PBE0 run on RbO3Cl (space group R3m), -0.8% uniaxial strain along [1-100] finished: computed direct gap Eg,dir = 7.777 eV
vdW-DF-cx run on Y2Si2O7 (space group P21/m) finished: computed direct gap Eg,dir = 5.497 eV